First-principles data

1. triclinic Cl$_{2}$In$_{2}$S$_{5}$Sb$_{4}$Se$_{3}$ in P1: HSE06 hybrid DFT calculated band-gap energy 1.64 eV
2. orthorhombic titanium vanadium oxide Ti$_{2}$VO$_{6}$ in Pnnm, (100) face, 4.7 Å film: HSE12s calculated band-gap energy 3.00 eV